[DD-PBE0 on HSE06 geometries] monoclinic HfO2 in P21/c, no. 14, Os substitutional on Hf, charge 0, spin 1, about C1 symmetry, nucleus: Hf with 7 O at 2.04 to 2.22 Å, 3.17 Å from the atom with the most spin (remark: hardly checked against measurements for such a metal; the isotropic part lacks core polarization): isotropic component of the ¹⁷⁷Hf hyperfine tensor = 11.6 MHz, ¹⁷⁷Hf anisotropic hyperfine parameter b (A∥ = a + 2b) = 0.48 MHz